Computed values

| compound | space group | case | theory | remark | result |
|---|---|---|---|---|---|
| rhombohedral titanium niobium vanadium nitride Ti2NbVN4 | R3m | +3% biaxial strain in the (10-10) plane, other dimensions held | BLYP | - | average DOS within approximately ±0.2 eV of the Fermi level 0.558 states/eV per atom |
| orthorhombic Zn3PAs | Cmme | - | PBEsol | - | average DOS within approximately ±0.2 eV of the Fermi level 0.194 states/eV per atom |
| Cr3Ge | Pm-3n | - | SCAN | - | average DOS within approximately ±0.2 eV of the Fermi level 0.702 states/eV per atom |
| hexagonal gold germanide Au2Ge | P63/mmc | on the lattice of Au2In | AM05 | - | average DOS within approximately ±0.2 eV of the Fermi level 0.311 states/eV per atom |
| monoclinic tantalum tungsten carbide Ta4WC5 | C2/m | - | PBEsol | - | average DOS within approximately ±0.2 eV of the Fermi level 0.324 states/eV per atom |
| rhombohedral Co-Pt-Cu compound Co2PtCu4 | R3m | - | PBE | - | average DOS within approximately ±0.2 eV of the Fermi level 0.764 states/eV per atom; spin polarization ratio near the Fermi energy -57.08 %; highest spin magnetic moment among all atomic sites 1.711 Bohr magnetons |
| monoclinic zinc tin telluride Zn3Sn2Te5 | C2/m | - | PBEsol | - | average DOS within approximately ±0.2 eV of the Fermi level 0.233 states/eV per atom |
| Nb2S3Se | - | sheet | PBEsol | - | average DOS within approximately ±0.2 eV of the Fermi level 0.794 states/eV per atom |
| monoclinic Ag-Cu-Sn compound Ag2CuSn | P21/m | -1.2% biaxial strain in the (001) plane | PBE | doubtful: the k-mesh, or the interpolation on it, may be too coarse | average DOS within approximately ±0.2 eV of the Fermi level 0.260 states/eV per atom |
| CoPdO2 delafossite | - | - | PBE | doubtful | average DOS within approximately ±0.2 eV of the Fermi level 0.191 states/eV per atom; average Fermi velocity 4.440 10⁵ m/s |
| SnHfSSe3 | - | two-dimensional (2D) nanosheet | PBE | - | average DOS within approximately ±0.2 eV of the Fermi level 0.182 states/eV per atom |
| tetragonal Hf-Ag-In compound Hf2AgIn | P4mm | - | PBE | - | average DOS within approximately ±0.2 eV of the Fermi level 0.638 states/eV per atom; average Fermi velocity 3.683 10⁵ m/s |
| trigonal Au-In compound AuIn2 | P-3m1 | - | PBE | - | average DOS within approximately ±0.2 eV of the Fermi level 0.400 states/eV per atom; average Fermi velocity 10.75 10⁵ m/s |
| orthorhombic Ti-Mo compound TiMo | Cmmm | -1.6% uniaxial strain along [010] | PBE | - | average DOS within approximately ±0.2 eV of the Fermi level 1.280 states/eV per atom; average Fermi velocity 4.267 10⁵ m/s; E_strained − E_unstrained 2.050 meV per atom; longitudinal stress in uniaxial tension (+) or compression (−) -2.128 GPa |
| tetragonal Sn-Bi compound SnBi | I-4m2 | +2.4% biaxial strain in the (100) plane | PBEsol | - | average DOS within approximately ±0.2 eV of the Fermi level 0.536 states/eV per atom; average Fermi velocity 11.57 10⁵ m/s; avg. in-plane stress (+ = tension) 0.672 GPa |
| cubic Sr-Pb compound SrPb3 | Pm-3m | +3% biaxial strain in the (111) plane, other dimensions held | r²SCAN | - | average DOS within approximately ±0.2 eV of the Fermi level 0.370 states/eV per atom; E_strained − E_unstrained 14.69 meV per atom; avg. in-plane stress (+ = tension) 2.358 GPa |